DFT results

r2SCAN+rVV10 predicts that Cs2La2PaS6 (space group C2/m) has an E$_{form}$ of -2.11 eV/atom. r²SCAN predicts that Ta4Co4Si7 (space group I4/mmm) has an E$_{form}$ of -0.58 eV/atom. r²SCAN gives NiCu$_{3}$ (space group P$\bar{6}$m2) an E$_{form}$ of 0.03 eV/atom. r²SCAN predicts that Ti$_{2}$MoMn (space group P4/mmm) has an E$_{form}$ of -0.09 eV/atom. r2SCAN+rVV10 predicts that CrTa$_{4}$Se$_{4}$ (space group Pbam) has an E$_{form}$ of -0.67 eV/atom. r²SCAN predicts that HfCo$_{6}$Ga$_{6}$ (space group Immm) has an E$_{form}$ of -0.26 eV/atom. r²SCAN predicts that TiVFe (space group Cmcm) has an E$_{form}$ of -0.08 eV/atom. r²SCAN predicts that SrCaZn$_{2}$As$_{3}$ (space group C2/m) has an E$_{form}$ of -0.95 eV/atom. r²SCAN gives Ni$_{4}$AlGe$_{3}$ (space group Cm) an E$_{form}$ of -0.32 eV/atom. r²SCAN predicts that La$_{2}$C$_{2}$Se (space group C2/c) has an E$_{form}$ of -1.15 eV/atom. r²SCAN gives Ni$_{2}$PtIn (space group P4/mmm) an E$_{form}$ of -0.23 eV/atom. r2SCAN+rVV10 predicts that C$_{13}$H$_{10}$F$_{3}$NO$_{2}$ (space group P$\bar{1}$) has an E$_{form}$ of -0.41 eV/atom. r2SCAN+rVV10 gives C$_{9}$H$_{10}$HoN$_{3}$O$_{9}$ (space group P$\bar{1}$) an E$_{form}$ of -0.89 eV/atom. r²SCAN gives CmIr$_{2}$ (space group Fd$\bar{3}$m) an E$_{form}$ of -0.77 eV/atom. r²SCAN gives anticotunnite Mg$_{2}$Ge an E$_{form}$ of -0.26 eV/atom. Experimentally, Mg2Ge (CaF2 type (C1), Fm-3m) has a formation enthalpy of -115 kJ/mol, or -0.399 eV/atom (298 K). r²SCAN gives Ce$_{2}$SiS$_{5}$ (space group P2$_{1}$/c) an E$_{form}$ of -1.84 eV/atom. r2SCAN+rVV10 gives C28H29NO5 (space group P1) an E$_{form}$ of -0.15 eV/atom. r²SCAN gives Sr8Ni3N8 (space group C2/m) an E$_{form}$ of -0.62 eV/atom. r²SCAN gives NiRh$_{5}$Zn$_{6}$ (space group Immm) an E$_{form}$ of -0.41 eV/atom. r²SCAN gives ordered W$_{0.5}$Mo$_{0.5}$Si$_{2}$ (space group C2/m) an E$_{form}$ of -0.39 eV/atom. r2SCAN+U gives LuMnF$_{5}$ (space group C2/c) an E$_{form}$ of -3.68 eV/atom. r²SCAN predicts that MgRhCu$_{2}$ (space group I$\bar{4}$m2) has an E$_{form}$ of -0.15 eV/atom. r²SCAN predicts that ThPN$_{3}$ (space group Cmcm) has an E$_{form}$ of -1.52 eV/atom. r2SCAN+rVV10 gives K$_{2}$NaEuCl$_{6}$ (space group R$\bar{3}$m) an E$_{form}$ of -2.25 eV/atom.